r2SCAN meta-GGA run on Ru2V3 in P4/mmm, (1 1 0) slab, 6.3 Å film finished: work function φ = 4.71 eV
DFT-LDA run on TaVO4 in P21/c, (0 1 0) slab, 4.7 Å film (remark: doubtful) finished: work function φ = 5.16 eV
DFT (PBEsol) run on ReCsCl6, (11-20)-oriented slab, about 14 Å thick (on the ordered crystal's own axes), with Br for the outermost Cl finished: work function φ = 5.94 eV
r2SCAN+rVV10 run on Al5Ni3Ru2 in Cmmm, (1 0 0) slab, 4.1 Å film finished: work function φ = 4.83 eV
r2SCAN meta-GGA run on InNbS2 in P-6m2, (11-20) slab, 9.8 Å film finished: work function φ = 4.26 eV
HSE06 hybrid DFT run on AlAg3 in C2/c, (0 0 1) slab, 9.4 Å film finished: work function φ = 4.52 eV
r2SCAN+rVV10 run on Ti2ZrHfN4 in P4mm, (1 1 0) slab, 11.0 Å film finished: work function φ = 2.35 eV
mBEEF run on Bi2In2Au3 in C2/m, (1 1 0) slab, 8.1 Å film (remark: doubtful: the cells may differ in a second way, such as a distortion that only some of them made, so their differences needn't come from the stated change) finished: work function φ = 4.34 eV